Calculated properties

Task: estimate the r2SCAN result for spinel ZnIn2O4 (space group Fd-3m) (remark: doubtful: two programs disagree under PBEsol).
Answer: hole mass (harmonic mean over directions) 1.669 m_e